DFT results

reaction Mo(s) + MoCl4(g) → 2 MoCl2(s) / r2SCAN+rVV10//rev-vdW-DF2 (remark: this method missed its lab check, putting depositions too far uphill) / electronic contribution to the reaction energy: -2.52 eV / free energy of reaction, ΔGr, at 200 °C and a partial pressure of 1 bar for each gas: -1.30 eV / free energy of reaction, ΔGr, at 300 °C and a partial pressure of 1 bar for each gas: -1.07 eV / free energy of reaction, ΔGr, at 400 °C and a partial pressure of 1 bar for each gas: -0.83 eV